Calculated properties

- α-cristobalite SiO2(101) surface with a single-silanol density of 4.9 nm⁻², reaction O-WCl4* + N2H4 → O-WCl3(NHNH2)* + HCl (co-reactant's ligand exchange; following O-H* + WCl5 → O-WCl4* + HCl; the grafted W is bonded to one O and one OH of the surface), surface cell area 1.63 nm²: HSE06-D3(BJ)//r2SCAN+rVV10 with a ωB97M-V cluster correction (remark: not checked against measurements; other bonds change too) reaction energy after desorption of the gaseous product, relative to the separated reactants 0.00 eV, ΔE_rxn from the separated reactants to the adsorbed products, prior to desorption -0.66 eV, energy needed to release the adsorbed product into the gas phase 0.66 eV